We ran DFT (PBE) on Hf$_{2}$V$_{3}$In$_{4}$ (P6$_{3}$/mcm) and found that its E$_{f}$ is 0.13 eV per atom.